According to HSE06, the rhombohedral HgSeTeZn(11-20) surface (space group R3m) (8.6 Å thick) has an electron affinity (EA) of 3.90 eV.